{"formula": "alpha-quartz GeO2", "case": "Pd in an interstitial position (Pd_i), in the lowest form on its migration path", "xc": "r2SCAN", "remark": "a rival form or path lies close; not checked against measurements", "relaxation volume in charge state +2 with the Fermi level at the valence band maximum [Å3]": 7.1, "relaxation volume in charge state +2 with the Fermi level at the conduction band minimum [Å3]": 20.4}